| Crystal | Case | Method | Remark | Result |
|---|---|---|---|---|
| N on O's site in amorphous InGaZnO4 | at an O site originally bonded to Ga at 1.85 Å, Zn at 2.05 Å, In at 2.16 Å, In at 2.55 Å | HISS | a learned potential made the glass; not checked against measurements, and a related check on crystals missed; a single hole may be bound too weakly; one site in one model | effective electron–electron correlation energy U 0.43 eV |
| one C atom replacing Si in the vicinity of the SiO2/4H-SiC(1-100) interface | interface 1, 2.0 Å deep in SiC (4H polytype), site with C coordination number 4 | DFT-r2SCAN | one site in one model; includes a wider rearrangement of the stack; the same calculation in HSE06 missed its lab check | effective electron correlation energy, U_eff, of the defect in charge state +1 1.67 eV |